{"formula": "ordered CdTe0.5Se0.5", "sg": "P-4m2", "case": "point defect Ag_Cd", "xc": "the study of a defect (r2SCAN+rVV10, against HSE06's band edges)", "defect's formation energy in mid-gap, under the growth that favours it [eV]": 0.62}
{"formula": "monoclinic GeAs", "xc": "r2SCAN+rVV10", "formation energy [eV/atom]": -0.1}
{"formula": "HT-TbTiGe", "xc": "r²SCAN", "formation energy [eV/atom]": -0.8}
{"formula": "VNiGe", "sg": "Pnma", "case": "(210) surface", "xc": "r²SCAN", "remark": "on (210), C next to V, H to Ni and V", "energy of CH4's fragments side by side in r2SCAN [eV]": -0.03}
{"formula": "RbNbN2", "sg": "Pbca", "case": "neutral point defect V_N", "xc": "r²SCAN", "change of the net moment by a vacancy [μB]": 0.83}
{"formula": "BaAl5", "sg": "P6/mmm", "xc": "r²SCAN", "root-mean-square Fermi velocity [10⁵ m/s]": 8.02, "plasma frequency along a [eV]": 5.23, "plasma frequency along b [eV]": 5.23, "plasma frequency along c [eV]": 6.77}
{"formula": "MoRh6Sn", "sg": "P4/mmm", "case": "(111)-oriented surface", "xc": "r²SCAN", "surface energy [J/m2]": 2.3}
{"formula": "OsSbTe", "sg": "P-1", "case": "no spin", "xc": "r2SCAN+rVV10", "formation energy [eV/atom]": -0.1}
{"formula": "La4Se2I3", "sg": "P-3m1", "xc": "r2SCAN+rVV10", "density [g/cm³]": 6.00, "energy above competing phases [meV/atom]": 23, "cohesive energy [eV/atom]": 4.81, "states at Fermi level [per eV per atom]": 0.61}
{"formula": "Hf2NiAl3", "sg": "R-3m", "case": "(11-20)-oriented surface", "xc": "r²SCAN", "surface energy [J/m2]": 2.1}
{"formula": "HgCd2SeS2", "sg": "Cmc21", "xc": "r2SCAN, with the LDA for the positron", "positron lifetime in the perfect crystal [ps]": 249}
{"formula": "Cu3PS4", "sg": "Pmn21", "xc": "HSE", "computed band gap [eV]": 2.2}